r2SCAN meta-GGA gives a Zn atom (bonded to 3 O; to 4 O without the defect; 1.62 Å from the defect) at an O vacancy (charge 0; the missing O was bonded to 1 In, 1 Ga and 1 Zn; nearest metals Zn at 1.6 Å, Ga at 1.9 Å, In at 1.9 Å, Ga at 2.6 Å and Ga at 3.0 Å) in amorphous form of InGaZnO4 (remark: such values missed their lab check; a learned potential made the glass) an electric quadrupole interaction constant C_Q(⁶⁷Zn) of 14.0 MHz and an electric-field-gradient (EFG) asymmetry η of 0.37.